Computed values

Crystal	Space group	Functional	Calculated energy gap [eV]
NaCaBr3	#221	HSE06@PBE	4.14